amorphous InGaZnO$_4$ quenched at 3 K/ps, Ga atom (bonded to 5 O; 2.43 Å from the defect) at interstitial H (charge -1; as a hydroxyl; nearest metals Ga at 2.4 Å, Ga at 2.4 Å, In at 2.6 Å, In at 2.7 Å and In at 2.9 Å) / HSE06 on r²SCAN geometries (remark: such values missed their lab check; a learned potential made the glass; metals trap two of the electrons, and in HSE06 such forms are almost never as stable as charge +1) / C_Q (e²qQ/h) of ⁷¹Ga -16.9 MHz